VNiSi(110) surface (space group F$\bar{4}$3m), 9.6 Å thick film | DFT-PBEsol | workfunction: 4.77 eV
η-AuSn$_4$(001) surface (space group Ccce), 9.8 Å thick film | DFT-PBEsol | workfunction: 4.31 eV
In$_4$Te$_2$SeS (space group Cm) | PET-MAD-S 1.6+D3(BJ) (machine-learned potential) | ΔE$_f$: -0.56 eV atom⁻¹
Hf$_2$ZrC$_3$ (space group C2/m) | DFT-r2SCAN | V/N: 12.7 A^3/atom